Computed values

## AuSbF₆ in R3̄
HSE06 results
theoretical band gap: 2.42 eV

## Sr₄GeP₄ in P4̄3n
HSE06 results
theoretical band gap: 1.75 eV

## YSc₂N₃ in Immm
r2SCAN results
energy of formation: -2.04 eV/atom

## beta-Mo₂N
r2SCAN results
net moment: 0.00 μB/atom